Computed values

With transition-state theory on PBEsol with r²SCAN+rVV10's prefactor, we obtain for an adsorbed Ta monomer on Cu(110) stretched biaxially by 3% (remark: not checked against measurements; the adatom is metastable, as it's lower once it enters or rearranges the surface; the prefactor is assumed, and may be tenfold off; only a scale, as the barrier is under 3 kT) a site-exchange rate per path with a top-layer atom, 25 °C of 1.1e+11 s⁻¹, a site-exchange rate per path with a top-layer atom, 100 °C of 2e+11 s⁻¹, a site-exchange rate per path with a top-layer atom, 250 °C of 3.9e+11 s⁻¹ and a site-exchange rate per path with a top-layer atom, 400 °C of 5.6e+11 s⁻¹.
With transition-state theory on r²SCAN+rVV10, we obtain for a lone W adatom on the Ga-alloyed Ta(110) surface, with Ga in 25% of top-layer sites (remark: not checked against measurements; the added element's arrangement is assumed; the prefactor is assumed, and may be tenfold off) a site-exchange rate per path with a top-layer atom, 25 °C of 5.1e-07 s⁻¹, a site-exchange rate per path with a top-layer atom, 100 °C of 0.0031 s⁻¹, a site-exchange rate per path with a top-layer atom, 250 °C of 64 s⁻¹ and a site-exchange rate per path with a top-layer atom, 400 °C of 16000 s⁻¹.
With transition-state theory on RPBE with PBEsol's prefactor, we obtain for a single Ti adatom on Pt(111) under 3% of biaxial tension (remark: not checked against measurements; the prefactor is assumed, and may be tenfold off) a site-exchange rate per path with a top-layer atom, 25 °C of 220000 s⁻¹, a site-exchange rate per path with a top-layer atom, 100 °C of 6.5e+06 s⁻¹, a site-exchange rate per path with a top-layer atom, 250 °C of 3.1e+08 s⁻¹ and a site-exchange rate per path with a top-layer atom, 400 °C of 2.6e+09 s⁻¹.